compound	space group	system	theory	remark	result
MgLa2SiO6	#87	(100) surface plane, 10.7 Å thin film	DFT-HSE06	-	mean distance to the nearest neighbour 1.918 Å; distance between the film's outermost nuclei 10.18 Å; shortest distance between two atoms 1.683 Å
Ta2NbAsP2	#38	(010) surface plane, 10.0 Å thin film	DFT-r2SCAN	-	mean distance to the nearest neighbour 2.506 Å; distance between the film's outermost nuclei 8.863 Å; shortest distance between two atoms 2.441 Å
WMoGe2Si2	#123	(110) surface plane, 4.6 Å thin film	DFT-r2SCAN	-	mean distance to the nearest neighbour 2.567 Å; distance between the film's outermost nuclei 2.703 Å; shortest distance between two atoms 2.503 Å
YAlCO	#186	(11-20) surface plane, 8.6 Å thin film	DFT-HSE06	-	mean distance to the nearest neighbour 1.945 Å; distance between the film's outermost nuclei 6.886 Å; shortest distance between two atoms 1.725 Å
Al2Se3	#156	sheet, 2-layer	r2SCAN+D3(BJ)	-	mean distance to the nearest neighbour 2.396 Å; height between the outermost atoms 15.74 Å; mean spacing of the layers 9.544 Å
Ca5Zn4Ga	#123	(101) surface plane, 3.5 Å thin film	DFT-r2SCAN	-	mean distance to the nearest neighbour 2.866 Å; distance between the film's outermost nuclei 3.703 Å; shortest distance between two atoms 2.459 Å
BaAuGe	-	(11-20) film, film thickness ~9 Å, plane indexed on the ordered lattice, La replacing the outermost Ba atoms	DFT-PBEsol	-	mean distance to the nearest neighbour 2.752 Å; height between the outermost atoms 6.667 Å; distance from a replaced site to the nearest atom of the rest of the film 3.160 Å
Cr2Rh3Zn	#123	(110) surface plane, 6.3 Å thin film	DFT-PBEsol	-	mean distance to the nearest neighbour 2.494 Å; distance between the film's outermost nuclei 4.570 Å; shortest distance between two atoms 2.416 Å
NbRh2Al3	#123	(110) surface plane, 8.3 Å thin film	DFT-r2SCAN	-	mean distance to the nearest neighbour 2.558 Å; distance between the film's outermost nuclei 6.440 Å; shortest distance between two atoms 2.483 Å
C40 NbSi2	P6222	(0001) surface, 6.6 Å film	DFT-r2SCAN	-	mean distance to the nearest neighbour 2.588 Å; distance between the film's outermost nuclei 4.465 Å; shortest distance between two atoms 2.563 Å
In3AsSb2	#12	(010) surface plane, 8.9 Å thin film	DFT-r2SCAN	-	mean distance to the nearest neighbour 2.824 Å; distance between the film's outermost nuclei 6.291 Å; shortest distance between two atoms 2.413 Å
Ti2Te2P	#166	sheet, 2-layer	r2SCAN+D3(BJ)	-	mean distance to the nearest neighbour 2.592 Å; height between the outermost atoms 15.91 Å; mean spacing of the layers 9.631 Å
Cd3S2Te	#186	(10-10) surface plane, 11.1 Å thin film	DFT-HSE06	-	mean distance to the nearest neighbour 2.557 Å; distance between the film's outermost nuclei 9.801 Å; shortest distance between two atoms 2.407 Å
SrCaAg	#12	(010) surface plane, 8.7 Å thin film	DFT-r2SCAN	-	mean distance to the nearest neighbour 3.076 Å; distance between the film's outermost nuclei 6.510 Å; shortest distance between two atoms 2.915 Å
BaTiF6	-	(11-20) film, approx. thickness 7 Å, Cl instead of the outermost F	DFT-PBEsol	-	mean distance to the nearest neighbour 2.084 Å; height between the outermost atoms 7.516 Å; distance from a replaced site to the nearest atom of the rest of the film 2.277 Å
V4N3	-	(100) film, about 8 Å thick, with Cr for the outermost V	DFT-PBEsol	doubtful	mean distance to the nearest neighbour 1.919 Å; height between the outermost atoms 6.420 Å; distance from a replaced site to the nearest atom of the rest of the film 1.852 Å
Hf2IrCo2	P4/mbm	(101) surface, 9.1 Å film	DFT-r2SCAN	-	mean distance to the nearest neighbour 2.403 Å; distance between the film's outermost nuclei 8.196 Å; shortest distance between two atoms 2.197 Å
Sr2Ag3In6	#189	(10-10) surface plane, 7.3 Å thin film	DFT-r2SCAN	-	mean distance to the nearest neighbour 2.873 Å; distance between the film's outermost nuclei 5.264 Å; shortest distance between two atoms 2.660 Å
IrCo5	P-62m	(10-10) surface, 7.5 Å film	DFT-PBEsol	-	mean distance to the nearest neighbour 2.399 Å; distance between the film's outermost nuclei 6.100 Å; shortest distance between two atoms 2.337 Å
melilite-type Be2Nd2SiO7	-	(100) surface plane, 3.7 Å thin film	DFT-PBEsol	-	mean distance to the nearest neighbour 1.667 Å; distance between the film's outermost nuclei 2.377 Å; shortest distance between two atoms 1.523 Å
VMo	#129	(001) surface plane, 12.2 Å thin film	DFT-r2SCAN	-	mean distance to the nearest neighbour 2.596 Å; distance between the film's outermost nuclei 10.33 Å; shortest distance between two atoms 2.543 Å
CdZnSSe	#31	(100) surface plane, 8.1 Å thin film	DFT-HSE06	-	mean distance to the nearest neighbour 2.377 Å; distance between the film's outermost nuclei 6.463 Å; shortest distance between two atoms 2.257 Å
PtCuAl	-	(110) film, about 8 Å thick, with Ni for the outermost Cu	DFT-PBEsol	-	mean distance to the nearest neighbour 2.438 Å; height between the outermost atoms 6.198 Å; distance from a replaced site to the nearest atom of the rest of the film 2.404 Å
Ag3SiTe4	#31	(110) surface plane, 11.3 Å thin film	DFT-r2SCAN	-	mean distance to the nearest neighbour 2.610 Å; distance between the film's outermost nuclei 10.44 Å; shortest distance between two atoms 2.511 Å